{"compound": "TiN/Al₀.₆₇Sc₀.₃₃N/TiN stack in short circuit ((0001)-oriented wurtzite film, Ti-terminated (111) electrodes)", "system": "8 cation planes thick, ordered alloy with zigzag chains of the rarer cation, rock-salt TiN strained to fit the film, abrupt single-domain model, polarized from bottom to top, with one added H atom in the layer of cation plane 2 from the bottom, one per 55 Å², neutral cell", "method": "RPBE on r2SCAN+rVV10 geometries", "remark": "not checked against measurements; the electrode is strained by up to 5.6%", "incorporation energy of the added H relative to H₂ at 0 K, uncorrected [eV]": 1.71}